With PW91, we obtain for the (11-20) facet of InAlAsSb (R3m) (4.4 Å thick film) an ionization potential (IP) of 5.1 eV.
Calculations on KSbSe<sub>2</sub> (P2/c) with r2SCAN yield a m<sub>e</sub>* of 0.40 m0.
With PBEsol+D3, we obtain for the (11-20) facet of ordered HgS<sub>0.5</sub>Se<sub>0.5</sub> (P3m1) (6.5 Å thick film) an E<sub>vac</sub> − E<sub>CBM</sub> of 4.2 eV.
With PBEsol, we obtain for the (110) facet of Heusler VCo<sub>2</sub>Al (4.0 Å thick film) a mean NN distance of 2.299 Å, a distance between the top and bottom atomic planes of the slab of 2.438 Å and a minimum interatomic distance of 2.231 Å.
Calculations on the (11-20) surface of Si2CGe (R3m) (5.0 Å film) with PET-MAD-S 1.6 (machine-learned potential) (remark: doubtful: the cells may differ in a second way, such as a distortion that only some of them made, so their differences needn't come from the stated change) yield an E<sub>surf</sub> of 0.9 J/m^2.
Calculations on a two-dimensional structure of TaS<sub>2</sub> (R-3m) (number of layers: 4) with WC (remark: doubtful: the differences between the cells may be largely numerical noise or rounding) yield a N(E) within ~0.2 eV of E<sub>F</sub> of 0.481 states/eV per atom.
With PET-OMat-S (machine-learned potential), we obtain for NbWMo2 (Cmmm) (remark: without LO-TO splitting) a highest-frequency Γ mode without LO–TO splitting of 244 cm⁻¹.
Calculations on YGaSc3InN6 (Cm) with PBEsol yield a formation energy from the elements of -1.3 eV atom⁻¹.
With PBE, we obtain for the (100) facet of ordered CdS<sub>0.2</sub>Se<sub>0.8</sub> (Imm2) (4.3 Å thick film) an E<sub>surf</sub> of 0.2 J/m^2.
Calculations on neutral Ti on the Pt site (Ti<sub>Pt</sub>) (site 3 of 7) in TiPt<sub>7</sub>Si<sub>8</sub> (Pm) (32-atom supercell) with PBEsol yield a N(E) within ~0.4 eV of E<sub>F</sub> of 0.365 states/eV per atom.
Calculations on a Ge-on-Ga substitution (Ge<sub>Ga</sub>) (site 1 of 4) in Ga<sub>4</sub>Te<sub>2</sub>SeS (P3m1) (on 1 of 16 sublattice sites) with r2SCAN+D3(BJ) (remark: doubtful: the moment doesn't fit the electron count, so bands are partly filled on this k-mesh) yield a total magnetic moment per cell of 0.556 μB and a largest local magnetic moment (spin contribution) of 0.084 μB.
With PBE, we obtain for the (11-20) surface of AlGaO3 (R3c) (4.9 Å film) an ionization potential (IP) of 6.8 eV.
Calculations on RbO<sub>3</sub>Cl (R3m) with PBE yield a unit-cell parameter a of 6.065 Å, a D<sub>calc</sub> of 2.865 g/cm^3, a mean NN distance of 1.820 Å and an average bond length from Rb to its 9 closest atoms of 3.132 Å. As measured, it has a = 6.09, c = 8.13 Å (G0_7 type) and a density of 3.19 g/cm³ (given as specific gravity).
With PBEsol, we obtain for the (010) facet of orthorhombic CsPbBr<sub>3</sub> (9.1 Å thick film) an E<sub>surf</sub> of 0.2 J/m^2.
With PET-MAD-S 1.6+D3(BJ) (machine-learned potential), we obtain for a two-dimensional structure of AgCuF<sub>4</sub> (P2<sub>1</sub>/c) (number of layers: 2) a cleavage energy E<sub>cl</sub> of 0.7 J/m^2.
Calculations on the (001) facet of AuInSn (C2/m) (5.8 Å thick film) with PBE yield a work function of 4.0 eV.
With r2SCAN, we obtain for the (11-20) facet of InAlPSb (R3m) (6.3 Å thick film) an E<sub>vac</sub> − E<sub>CBM</sub> of 4.9 eV.
With MACE-MPA-0 (machine-learned potential), we obtain for a neutral Ge vacancy defect (Vac<sub>Ge</sub>) (site 3 of 3) in ordered Ge<sub>0.25</sub>Si<sub>0.75</sub> (Pm) (24-site supercell, μ_Ge at the Ge-rich limit) (remark: doubtful: the cells may differ in a second way, such as a distortion that only some of them made, so their differences needn't come from the stated change) a formation energy E<sub>f</sub> of 2.9 eV.
Calculations on ordered Sn<sub>0.5</sub>Si<sub>0.5</sub>O<sub>2</sub> (C222<sub>1</sub>) with r2SCAN yield a unit-cell parameter a of 7.206 Å, a cell length b of 7.229 Å and a lattice constant c of 7.417 Å.
With PBEsol, we obtain for the (100) facet of Pt2Mo-type VNi<sub>2</sub> (6.2 Å thick film) a N(E) within ~0.2 eV of E<sub>F</sub> of 1.161 states/eV per atom.
With PBEsol, we obtain for the (001) facet of Pt (Fm-3m) (7.8 Å thick film) an E<sub>surf</sub> of 2.2 J/m^2. Measurements on Pt (Fm-3m) find a mean surface energy of 2.28 J/m² (solid at melting point).
Calculations on the (11-20) facet of ordered Mg<sub>0.5</sub>Zn<sub>0.5</sub>S (R3m) (7.8 Å thick film) with HSE06@PBE yield an ionization potential (IP) of 7.0 eV.
With PBEsol+D3(BJ), we obtain for Ca4Bi2S (Fmmm) a volume per atom of 30 A^3/atom.
With PBEsol, we obtain for ordered Ga<sub>0.25</sub>Al<sub>0.75</sub>As (P1) a unit-cell parameter a of 4.018 Å, a cell length b of 6.949 Å and a lattice constant c of 6.953 Å.
Calculations on the (100) facet of SrPd<sub>2</sub>Ge<sub>2</sub> (I4/mmm) (8.7 Å thick film) with PBEsol yield a N(E) within ~0.2 eV of E<sub>F</sub> of 0.581 states/eV per atom.
With PBE, we obtain for a S-on-N substitution (S<sub>N</sub>) (next to 2 Hf and 4 Ti) in ordered Hf<sub>0.5</sub>Ti<sub>0.5</sub>N (Pmmm) (+0.5% (100) biaxial strain ({110} of the parent cubic lattice), 1 out of 16 replaced) a N(E) within ~0.4 eV of E<sub>F</sub> of 0.370 states/eV per atom.
Calculations on a Fe-on-Al substitution (Fe<sub>Al</sub>) in AlN (F-43m) (on 1 of 27 sublattice sites) with r2SCAN yield a substitution energy of 3.6 eV.
With LDA, we obtain for VNbSe<sub>4</sub> (Cmmm) a magnetization M of 0.0 Bohr magnetons per atom.
With revPBE, we obtain for the (100) facet of MoCo<sub>2</sub>B<sub>4</sub> (Immm) (7.6 Å thick film) a N(E) within ~0.2 eV of E<sub>F</sub> of 0.521 states/eV per atom.
Calculations on a neutral In vacancy (site 3 of 4) in In2AlN2P (Cm) (36-atom cell, from the pure elements) with r2SCAN yield a formation energy E<sub>f</sub> of 4.5 eV.
Calculations on the (0001) facet of β-Ge<sub>3</sub>N<sub>4</sub> (P6<sub>3</sub>/m) (7.7 Å thick film) with HSE06@PBE yield an E<sub>vac</sub> − E<sub>CBM</sub> of 4.7 eV.
Calculations on the (001) facet of C54 TiSi<sub>2</sub> (Fddd) (6.4 Å thick film) with r2SCAN yield a N(E) within ~0.2 eV of E<sub>F</sub> of 0.796 states/eV per atom.